HSE06 predicts that monoclinic ordered Au2As0.5P2.5 (Cm) (remark: doubtful: it includes the strain energy of another functional's geometry) has an energy of mixing ΔE_mix (reference states: Au2P3 and Au2As3, both in space group C2/m) of -6.022 meV/atom. r²SCAN predicts that a (111) thin film of Co3Ti (ca. 8 Å thick) (remark: doubtful) has a work function φ of 4.98 eV. PBEsol predicts that hexagonal ordered TiSe0.5S0.5 (P-6m2) has a near-Fermi-level density of states (DOS, window half-width ≈ 0.2 eV) of 0.535 states/eV per atom and an average band velocity magnitude at E_F of 2.531 10⁵ m/s. PBE gives the (11-20) surface of LuF3 (P-3m1) (5.8 Å film) an average nearest-neighbour interatomic distance of 2.132 angstrom, a film thickness t from the outermost nuclear positions of 5.012 angstrom and a shortest interatomic distance of 2.090 angstrom. r²SCAN predicts that a neutral vacant phosphorus site (site 2 of 3) in monoclinic In3P2Sb (P2) (relative to the pure elements, supercell of 24 atoms) has a formation energy E_f of 2.27 eV. PBEsol gives a neutral gallium antisite on the aluminum site in rhombohedral AlGa2InO6 (R3) (calculated in a cell of 40 atoms) a theoretical largest spacing between adjacent energy levels near the Fermi level of 2.542 eV and a theoretical HOMO-LUMO energy gap ΔE_HL of 2.542 eV. PBE gives the (100) surface of tetragonal AgCuIn4 (I422) (6.9 Å thin film) an average nearest-neighbour interatomic distance of 2.794 angstrom, a film thickness t from the outermost nuclear positions of 5.643 angstrom and a shortest interatomic distance of 2.735 angstrom. PBE+D3(BJ) predicts that the (11-20) surface of trigonal HgSSeZn (P3m1) (6.2 Å thin film) (remark: doubtful: it includes the strain energy of another functional's geometry) has a surface formation energy of 0.40 J/m2. MACE-MPA-0 (machine-learned potential) gives the (001) surface of tetragonal As2CoLi2Mn (P-4m2) (12.4 Å thin film) a surface formation energy of 0.32 J/m2. PBEsol gives a (110) thin film of CInNZr (~9 Å thick, indexed on the ordered crystal's axes, outermost In replaced by Al) a work function φ of 4.02 eV. PBEsol predicts that Ga substituting for Au in Mg3Au (P63/mmc) (1 in 8) (remark: doubtful: it includes the strain energy of another functional's geometry) has an energy of substitution of 0.99 eV. PBEsol gives the (11-20) surface of trigonal Al2As2GaP (P3m1) (7.9 Å thin film) a surface formation energy of 0.80 J/m2.